DFT results

MgLa2SiO6 (space group I4/m), +1.2% biaxial strain in the (001) plane; r²SCAN+D3(BJ)-ATM; mean electronic dielectric constant ε$_∞$: 4.367; n$_∞$ (orientational average): 2.090; Δn (n$_e$ − n$_o$): 0.024
post-perovskite CaRuO$_3$; r²SCAN; wavenumber of the lowest-lying optical phonon at the Brillouin zone centre (negative if imaginary): 91.58 cm-1; mean linear expansion coefficient α at room temperature: 8.427 ppm/K; Grüneisen constant γ at room temperature: 1.500
Hf$_3$ZrC$_4$ (space group Pmmm, No. 47), on the lattice of Hf3TaC4; HSE; near-Fermi-level density of states (DOS, window half-width ≈ 0.2 eV): 0.089 states/eV per atom
CeHCl2 (space group P63/mmc); TM (remark: doubtful: it includes the strain energy of another functional's geometry); formation enthalpy: -1.83 eV per atom
HgZn$_2$Te$_3$ (space group Imm2, No. 44); MGGAC; calculated energy gap: 1.79 eV
Ba$_2$HgCu (space group R3m, No. 160); AM05; wavenumber of the lowest-lying optical phonon at the Brillouin zone centre (negative if imaginary): 55.87 cm-1
Al$_2$Ga$_2$SbAs$_3$ (space group Pmm2, No. 25), +0.75% biaxial strain in the (001) plane; r²SCAN-L; energy relative to the unstrained structure: 1.469 meV atom⁻¹; average of the two in-plane principal stresses (tension taken as positive): 0.802 GPa
In$_3$Al$_3$P$_2$Sb$_4$ (space group P3m1, No. 156); B1WC; calculated smallest direct gap: 0.376 eV